{"compound": "NbRuO4", "space_group": "Cmmm", "method": "AM05", "mean atomic volume [Å3/atom]": 11.2}
{"compound": "MgCdZn2O4", "space_group": "Cmmm", "method": "DFT-HSE06", "formation energy [eV atom⁻¹]": -1.64}
{"compound": "Ag2TlPO4", "space_group": "I-42m", "method": "DFT-HSE06", "formation energy [eV atom⁻¹]": -1.30}
{"compound": "YScAl2N4", "space_group": "P2/m", "system": "biaxial ε∥ = +3.6%, (001) plane", "method": "GW (G0W0@r2SCAN)", "remark": "doubtful: the result may have an error that comes from the set-up or the analysis", "calculated band-gap energy [eV]": 1.61}
{"compound": "Ti2NbV2Fe", "space_group": "C2/m", "method": "DFT-r2SCAN", "remark": "doubtful: the average over energy may be far from the value at the Fermi level itself, and can even change the other way", "density of states within about 0.2 eV of the Fermi energy [states/eV per atom]": 0.791}
{"compound": "CaLaTi2O6", "space_group": "R32", "method": "DFT-PBEsol", "formation energy [eV atom⁻¹]": -3.31}
{"compound": "CsRbCa2AsSb", "space_group": "P4mm", "method": "DFT-r2SCAN", "lowest optical-branch frequency at the BZ center (negative for an imaginary mode) [cm^-1]": 40.76, "average high-frequency dielectric constant": 5.424, "static refractive index n(0) averaged over directions": 2.329, "extraordinary minus ordinary refractive index": -0.100}
{"compound": "BaAu2SiTe4", "space_group": "I222", "method": "DFT-HSE06", "calculated band-gap energy [eV]": 1.02}
{"compound": "VRh", "space_group": "Cmmm", "system": "biaxial ε∥ = +1.5%, (100) plane", "method": "PBEsol+DMFT", "maximum dynamically screened moment of a d shell in the paramagnetic state [μ_B]": 0.404, "maximum instantaneous local moment of a d shell [μ_B]": 1.903, "ratio of the quasiparticle effective mass to the band mass": 1.432}
{"compound": "BaScZn4", "space_group": "Pmmm", "method": "PET-OMat-S (machine-learned potential)", "formation energy [eV atom⁻¹]": -0.19}
{"compound": "MgZnSe2", "space_group": "R-3m", "system": "biaxial ε∥ = -1.2%, (10-10) plane", "method": "SCAN+rVV10", "mean atomic volume [Å3/atom]": 19.1}
{"compound": "SrNi2Cd", "space_group": "R-3m", "method": "MACE-MPA-0 (machine-learned potential)", "formation energy [eV atom⁻¹]": -0.06}
{"compound": "manganese silicide", "space_group": "Pm-3m", "method": "DFT-PBEsol", "formation energy [eV atom⁻¹]": -0.47, "observed": "MnSi (P213): formation enthalpy -60 kJ/mol"}
{"compound": "V3Au2", "space_group": "I4/mmm", "method": "SevenNet-l3i5 (machine-learned potential)", "remark": "doubtful: it relaxed to a cell whose proportions differ from the given one's by over 8%", "bulk elastic modulus [GPa]": 190}
{"compound": "Si3GeS8", "space_group": "P1", "method": "DFT (LDA)", "remark": "doubtful: it includes the strain energy of another functional's geometry", "enthalpy of mixing ΔH_mix from the P21/c end members SiS2 and GeS2 [meV per atom]": 0.549}
{"compound": "MgCd3S4", "space_group": "I-42m", "method": "DFT-r2SCAN", "lowest optical-branch frequency at the BZ center (negative for an imaginary mode) [cm^-1]": 60.66, "average high-frequency dielectric constant": 4.941, "static refractive index n(0) averaged over directions": 2.223, "extraordinary minus ordinary refractive index": -0.003}